At the LDA level, CaPb2Te3 (Immm, no. 71) shows a m_h* (harmonic average over directions) of 0.152 m_0.

According to r2SCAN+D3(BJ), HfS3 (P21/m) has a m_h* (harmonic average over directions) of 0.680 m_0, a G_H of 29.22 GPa, a VRH Young's modulus of 72.31 GPa and a Poisson's ratio (Voigt–Reuss–Hill average) of 0.237.

At the GGA-PBEsol level, Rb2NiCl5 (I4mm, no. 107) shows a m_h* (harmonic average over directions) of 1.835 m_0, a G_H of 6.71 GPa, a VRH Young's modulus of 17.29 GPa, an elastic constant C11 of 21.15 GPa, an elastic constant C12 of 8.70 GPa and an elastic constant C13 of 10.69 GPa.

At the HSE06 level, Pb4TeSO10 (Cm, no. 8) shows a m_h* (harmonic average over directions) of 1.503 m_0.

At the TASK level, CaAg2SiSe4 (I222, no. 23) shows a m_h* (harmonic average over directions) of 0.354 m_0.

According to rev-vdW-DF2, Mg2CoBr6 (P-31m, no. 162) (remark: doubtful: the gap is so narrow that the bands may be inverted) has a m_h* (harmonic average over directions) of 3.247 m_0.

At the r²SCAN level, Ba4BiI5 (Immm, no. 71) (remark: doubtful) shows a m_h* (harmonic average over directions) of 0.672 m_0.

According to LDA, a 2D sheet of SnPt2Se6 (P-31m, no. 162) (2-layer slab) has a m_h* (harmonic average over directions) of 0.947 m_0.

At the r²SCAN level, KMgSbBr4Cl2 (C2) (remark: doubtful) shows a m_h* (harmonic average over directions) of 2.909 m_0.

At the TASK level, Al2Se5 (C2/m, no. 12) shows a m_h* (harmonic average over directions) of 0.916 m_0.

According to optB88-vdW, MgHf2O5 (Cmcm) (remark: doubtful) has a m_h* (harmonic average over directions) of 1.043 m_0.

According to r²SCAN, Pb3Hg3SeS5 (Cm, no. 8) (remark: doubtful) has a m_h* (harmonic average over directions) of 0.892 m_0.

According to r2SCAN-L, SnGeSiO6 (P312, no. 149) (remark: doubtful) has a m_h* (harmonic average over directions) of 3.082 m_0.

At the r²SCAN level, ordered Hf0.25Zr0.75O2 (Pm, no. 6) shows a m_h* (harmonic average over directions) of 1.161 m_0, a median optical transition energy E_med of 8.591 eV and a ΔE_mix vs. Pnma HfO2 and Pnma ZrO2 of 0.794 meV per atom.

At the r²SCAN level, ordered Cd0.2Hg0.4Zn0.4Se (I-4m2, no. 119) shows a m_h* (harmonic average over directions) of 0.129 m_0.

At the LMBJ level, ordered In0.4Al0.2Ga0.4P0.8As0.2 (Cm, no. 8) shows a m_h* (harmonic average over directions) of 0.399 m_0.